transition-state theory on r²SCAN+rVV10 run on borosilicate glass with a 4:15 molar ratio of boron to silicon (model composition Si₃₀B₈O₇₂), one HF molecule, at one cell's bottleneck, in a ring of 6 Si, 2 B and 8 O atoms, centred 2.03 Å from the nearest atom of the undisturbed glass, closest contact H to O 1.54 Å (remark: not checked against measurements; the glass is a bond-switching model; may hold only below about 10^3 Pa; uncertain by an order of magnitude or more; a real film may be far more permeable) finished: log10 of the permeability in mol/(m s Pa) (that cell's, dilute gas, 25 °C) = -17.7
transition-state theory on r²SCAN+rVV10 run on TiSi₂O₆ in the amorphous state, one Cl2 molecule, at one cell's bottleneck, in a ring of 1 Ti, 5 Si and 6 O atoms, centred 1.86 Å from the nearest atom of the undisturbed glass, closest contact Cl to O 2.69 Å (remark: not checked against measurements; a learned potential made the glass; may hold only below about 10^3 Pa; for the intact gas, which may also react with the glass; uncertain by an order of magnitude or more; a real film may be far more permeable) finished: log10 of the permeability in mol/(m s Pa) (that cell's, dilute gas, 25 °C) = -50.2